Simulation summary

[OFR2] trigonal Sc2AuGa3 in P3m1, trigonal: E_form = -0.71 eV atom⁻¹
[LDA] tetragonal SrRu2Sn2 in I4/mmm, tetragonal: density of states within about 0.2 eV of the Fermi energy = 0.566 states/eV per atom
[PBEsol] monoclinic HfCr2N in Cm, monoclinic (remark: doubtful): E_form = -0.49 eV atom⁻¹
[BLYP] Al8SiCN4S2 in Amm2, -3% uniaxial strain along [100]: density of states within about 0.4 eV of the Fermi energy = 0.119 states/eV per atom